We ran DFT (PBE) on Mg2SSe (P-4m2) (+1.2% biaxial strain in the (001) plane) and found that its a-axis length is 4.182 Å, its lattice parameter c is 5.736 Å, its density ρ is 2.643 g cm⁻³, its mean nearest-neighbor separation is 2.514 Å, its minimum first-shell coordination distance d_min of Se is 2.581 Å and its distance from Se to its farthest first-shell neighbor is 2.581 Å.
We ran DFT (PBEsol) on orthorhombic As3Ga2In (Imm2, no. 44) (under 0.5 GPa) and found that its a-axis length is 4.087 Å, its lattice constant b is 12.26 Å, its lattice parameter c is 5.791 Å, its density ρ is 5.481 g cm⁻³, its mean nearest-neighbor separation is 2.470 Å and its minimum first-shell coordination distance d_min of Ga is 2.443 Å.
When trigonal C2SiTi (P3m1, no. 156) (ε_[1-100] = +4.5%, uniaxial) is calculated with DFT (r2SCAN), the a-axis length is 3.292 Å, the lattice parameter c is 10.50 Å, the density ρ is 3.463 g cm⁻³, the mean nearest-neighbor separation is 1.942 Å, the minimum first-shell coordination distance d_min of Si is 1.888 Å and the distance from Si to its farthest first-shell neighbor is 2.004 Å.
We ran DFT (PBE) on trigonal MoN2W (P-3m1, no. 164) (ε_[0001] = -1.5%, uniaxial) and found that its a-axis length is 2.864 Å, its lattice parameter c is 5.653 Å, its density ρ is 12.73 g cm⁻³, its mean nearest-neighbor separation is 2.172 Å, its minimum first-shell coordination distance d_min of N is 2.169 Å and its distance from N to its farthest first-shell neighbor is 2.182 Å.